Simulation summary

Crystal; Space group; Case; Method; Remark; Result
PtSrAs; -; film, in (11-20) orientation,, thickness: approx. 11 Å, indexing: ordered cell; PBEsol; -; density of electronic states g(E) within roughly 0.2 eV on either side of the Fermi level 0.466 states/eV per atom
Ag4Pt; #166; Zn at the Ag position (Zn_{Ag}) (next to 12 Ag), sublattice concentration 1/28; LDA; doubtful: it includes the strain energy of another functional's geometry; energy of substitution -0.26 eV
ordered Sn0.4Si0.6; #119; -; LDA; -; enthalpy of formation 0.14 eV per atom
CaLa2RuO6; P21/c; neutral Ca-on-Ru antisite, 40-atom cell, from the pure elements; HSE06; doubtful: it includes the strain energy of another functional's geometry; ΔEf -1.87 eV